The reaction O-H* + HfCp(OMe)3 → O-Hf(C5H5)(OMe)2* + MeOH (HfCp(OMe)3 = (cyclopentadienyl)trimethoxohafnium) at a full inhibitor layer of (dimethylamino)trimethylsilane (bound by SiMe3(NMe2) + H* → SiC3H9* + C2H7N; 2.5 per nm²) on amorphous HfO$_{2}$ surface bearing 6.7 OH groups per nm² (simulation cell cross-section 1.19 nm²) was studied in r²SCAN+rVV10 (remark: one patch of a glass that a learned potential made), where its smaller reactive H-O separation at the transition state equals 1.10 Å, its longer reacting H-O distance at the transition state equals 1.31 Å, its smaller reactive Hf-O separation at the transition state equals 2.08 Å and its longer reacting Hf-O distance at the transition state equals 2.62 Å.
The reaction [C6H8]H* + RuO4 → [C6H8]ORuO2(OH)* at a full inhibitor layer of 1-hexyne (bound by BuCCH → C6H9* + ½ H2; 6.3 per nm²) on clean (0001) facet of Ru (simulation cell cross-section 1.57 nm²) was studied in r²SCAN+rVV10 (remark: an unconfirmed saddle), where its H–O distance between the reacting atoms in the transition state equals 1.10 Å, its C–O distance between the reacting atoms in the transition state equals 2.27 Å and its C–H distance between the reacting atoms in the transition state equals 1.49 Å.
The reaction [C6H5N]H* + HfCp(OMe)3 → [C6H5N]Hf(C5H5)(OMe)2* + MeOH (HfCp(OMe)3 = (cyclopentadienyl)trimethoxohafnium) at a full inhibitor layer of aniline (bound by aniline → C6H6N* + ½ H2; 2.7 per nm²) on clean (110) facet of W (simulation cell cross-section 1.48 nm²) was studied in r²SCAN+rVV10, where its H–O distance between the reacting atoms in the transition state equals 1.13 Å, its Hf–N distance between the reacting atoms in the transition state equals 2.33 Å, its N–H distance between the reacting atoms in the transition state equals 1.40 Å and its Hf–O distance between the reacting atoms in the transition state equals 2.23 Å.
The reaction Ru(EtCp)2 → C14H17Ru* + H* (by C-H scission, and then H2O leaves to the gas; Ru(EtCp)2 = bis(ethylcyclopentadienyl)ruthenium) at a full inhibitor layer of (dimethylamino)trimethylsilane (bound by SiMe3(NMe2) + H* → SiC3H9* + C2H7N; 2.8 per nm²), less one molecule per cell, on wurtzite CoO(0001) with 5.7 bridging OH per nm² (a model of native cobalt oxide) (simulation cell cross-section 1.40 nm²) was studied in r²SCAN+rVV10, where its H–O distance between the reacting atoms in the transition state equals 1.22 Å, its C–Co distance between the reacting atoms in the transition state equals 2.14 Å, its C–H distance between the reacting atoms in the transition state equals 1.42 Å and its O–Co distance between the reacting atoms in the transition state equals 2.79 Å.
The reaction [C6H5N]H* + HfCp(OMe)3 → [C6H5N]Hf(C5H5)(OMe)2* + MeOH (HfCp(OMe)3 = (cyclopentadienyl)trimethoxohafnium) at a full inhibitor layer of aniline (bound by aniline → C6H6N* + ½ H2; 5.4 per nm²), less one molecule per cell, on clean (111) facet of Cu (simulation cell cross-section 1.48 nm²) was studied in r²SCAN+rVV10, where its H–O distance between the reacting atoms in the transition state equals 1.18 Å, its Hf–N distance between the reacting atoms in the transition state equals 2.26 Å, its N–H distance between the reacting atoms in the transition state equals 1.29 Å and its Hf–O distance between the reacting atoms in the transition state equals 2.18 Å.
Within r²SCAN+rVV10, the reaction Ru(EtCp)2 → C14H17Ru* + H* (by C-H scission; Ru(EtCp)2 = bis(ethylcyclopentadienyl)ruthenium) at a full inhibitor layer of acetic acid (bound by AcOH + OH* → C2H3O2* + H2O; 3.8 per nm²) on model Ru native oxide: disordered RuO$_{2}$ overlayer on Ru(0001), 3.8 OH per nm² (simulation cell cross-section 1.57 nm²) (remark: an unconfirmed saddle; one patch of a glass that a learned potential made) is found to have a H–O distance between the reacting atoms in the transition state of 1.04 Å, a C–H distance between the reacting atoms in the transition state of 1.73 Å and a C–Ru distance between the reacting atoms in the transition state of 4.74 Å.
The reaction Ru(EtCp)2 → RuC14H17* + H* (Ru(EtCp)2 = bis(ethylcyclopentadienyl)ruthenium) at a full inhibitor layer of (dimethylamino)trimethylsilane (bound by SiMe3(NMe2) → SiC3H9* + C2H6N*; 0.7 per nm²) on dried amorphous SiO2, with strained, exposed Si and 1.4 free OH per nm² (1.45 nm² cell) was studied in r²SCAN+rVV10 (remark: an unconfirmed saddle; one patch of a glass that a learned potential made; the slab has a lower form), where its H–O distance between the reacting atoms in the transition state equals 1.35 Å, its C–Si distance between the reacting atoms in the transition state equals 1.94 Å, its O–Si distance between the reacting atoms in the transition state equals 1.97 Å and its C–H distance between the reacting atoms in the transition state equals 1.37 Å.